Task: estimate the r2SCAN+rVV10 result for ZrV2Te6 (space group C2/m).
Answer: main component Vzz of the EFG tensor at Zr -5.71 ×10²¹ V/m², Zr quadrupolar asymmetry parameter ηQ 0.65, magnitude of the Zr quadrupole coupling constant 24.3 MHz, highest ν_NQR(Zr) 6.81 MHz, main component Vzz of the EFG tensor at V 4.36 ×10²¹ V/m² and V quadrupolar asymmetry parameter ηQ 0.85

Task: estimate the r2SCAN+rVV10 result for KTl2PaS4 (space group P2/m).
Answer: formation energy per atom -1.26 eV per atom

Q: What does r2SCAN+rVV10 give for CsRuBr6 (space group F-43m)?
A: The average electron effective mass is 1.40 mₑ.

Q: What does r2SCAN give for Co2PtSb6 (space group P-31m)?
A: The colour parameter L* is 82, the a* is -1, the CIELAB b* is -2 and the chroma (C*ab) is 3.

Task: estimate the r2SCAN+rVV10 result for AuS3O9F3 (space group P21/c).
Answer: calculated smallest direct gap 2.06 eV and calculated band gap with SOC 2.09 eV

Q: What does r2SCAN give for AuAs3 (space group Pmm2)?
A: The density of electronic states at εF is 0.31 per eV per atom.

Q: What does r2SCAN give for ErAuIn (space group P-62m)?
A: The main component Vzz of the EFG tensor at In is -6.66 ×10²¹ V/m², the In quadrupolar asymmetry parameter ηQ is 0.54, the magnitude of the In quadrupole coupling constant is 124 MHz and the highest ν_NQR(In) is 20.2 MHz.

Task: estimate the r2SCAN result for AcAg2BSe4 (space group I222).
Answer: hole effective mass along b 0.27 mₑ, hole effective mass along [100] 0.39 mₑ and mh* along c 0.60 mₑ